According to HISS+SOC, CrB-type niobium monoboride has a near-Fermi-level density of states (DOS, window half-width ≈ 0.4 eV) of 0.188 states/eV per atom.
At the r²SCAN+D3(BJ) level, a Sn_In center in Au1 In1 Mg1 in F-43m, no. 216 (site fraction 1/16) (remark: doubtful) shows a near-Fermi-level density of states (DOS, window half-width ≈ 0.4 eV) of 0.412 states/eV per atom.
At the vdW-DF-cx level, C1 Sb3 Zr5 in P63/mcm, no. 193 shows a near-Fermi-level density of states (DOS, window half-width ≈ 0.4 eV) of 0.552 states/eV per atom.
According to BLYP, Co1 Mn2 Ni1 in C2/m, no. 12 has a near-Fermi-level density of states (DOS, window half-width ≈ 0.4 eV) of 1.386 states/eV per atom.
At the PBEsol level, a neutral Nb-on-Ti antisite in TiNbAu in P4/nmm (24-atom cell) shows a near-Fermi-level density of states (DOS, window half-width ≈ 0.4 eV) of 0.868 states/eV per atom.
According to LDA, Ag1 Al1 Ga3 in P63mc, no. 186 (remark: doubtful) has a near-Fermi-level density of states (DOS, window half-width ≈ 0.4 eV) of 0.338 states/eV per atom.
According to PBEsol, a Sc_Zr center in C6 Mo1 Si4 Zr1 in Pmm2, no. 25 (site fraction 1/4) has a near-Fermi-level density of states (DOS, window half-width ≈ 0.4 eV) of 0.204 states/eV per atom.
According to OFR2, an Ir_Si center in Si3 Y5 in P63/mcm, no. 193 (site fraction 1/12) has a near-Fermi-level density of states (DOS, window half-width ≈ 0.4 eV) of 0.661 states/eV per atom.